According to DFT-LDA, Fe3NiO4 (#47) has an average DOS within approximately ±0.2 eV of the Fermi level of 0.847 states/eV per atom, a near-EF spin polarization of -60.38 % and a maximum site-projected spin moment of 3.642 μB.
At the PBE+D3(BJ) level, CdGeIn2O6 (#187) (P = 15 GPa) shows an average DOS within approximately ±0.2 eV of the Fermi level of 0.083 states/eV per atom.
At the r2SCAN meta-GGA level, Hf3N5Nb2 (#166) (under uniaxial strain of -0.5% in the [1-100] direction) shows an average DOS within approximately ±0.2 eV of the Fermi level of 0.334 states/eV per atom, a ΔE vs. the undeformed cell of 0.358 meV atom⁻¹ and a uniaxial stress (+ tensile, − compressive) of -1.921 GPa.
At the GGA-PBEsol level, AuNiSi4 (#123) (P = 4.5 GPa) (remark: doubtful) shows an average DOS within approximately ±0.2 eV of the Fermi level of 0.364 states/eV per atom.
According to GGA-PBEsol, LaRe3Si2 (P6/mmm) (+2% biaxial strain in the (0001) plane) (remark: doubtful: the k-mesh, or the interpolation on it, may be too coarse) has an average DOS within approximately ±0.2 eV of the Fermi level of 0.862 states/eV per atom.
According to GGA-PBE, hcp Os (+2% (11-20) biaxial strain) has an average DOS within approximately ±0.2 eV of the Fermi level of 0.647 states/eV per atom, a ⟨vF⟩ of 7.447 10⁵ m/s, a ΔE vs. the undeformed cell of 29.59 meV atom⁻¹ and an average in-plane stress (tensile positive) of 16.04 GPa.
According to GGA-PBE, TiPtTe4 (P2/m) has an average DOS within approximately ±0.2 eV of the Fermi level of 0.547 states/eV per atom, a near-EF spin polarization of 26.06 % and a maximum site-projected spin moment of 0.288 μB.
At the AM05 level, AlAsGaN (#25) (remark: doubtful) shows an average DOS within approximately ±0.2 eV of the Fermi level of 0.129 states/eV per atom.
According to TPSS, La2O6PbSn (#123) (remark: doubtful) has an average DOS within approximately ±0.2 eV of the Fermi level of 0.684 states/eV per atom.
At the DFT-LDA level, CdGeP2 (#160) shows an average DOS within approximately ±0.2 eV of the Fermi level of 0.265 states/eV per atom.
According to LAK, Pt2Si3 (#194) (-1.5% (0001) biaxial strain) has an average DOS within approximately ±0.2 eV of the Fermi level of 0.250 states/eV per atom.
According to GGA-PBEsol, ReTe4W (#187) (P = 0.5 GPa) has an average DOS within approximately ±0.2 eV of the Fermi level of 0.549 states/eV per atom, a near-EF spin polarization of 22.37 % and a maximum site-projected spin moment of 0.436 μB.